[PBEsol on r2SCAN geometries] TiC (space group Fm-3m), dissolved Zn, rich limits set by the pure elements or spontaneous vacancies, ignoring other compounds (remark: the same calculation in r2SCAN missed its lab check): equilibrium activation energy for diffusion by the C vacancy mechanism, relative to its most stable site (Ti-rich limit) = 2.71 eV, activation energy for C-vacancy-mediated diffusion at equilibrium under C-rich conditions, referenced to the most stable site = 3.38 eV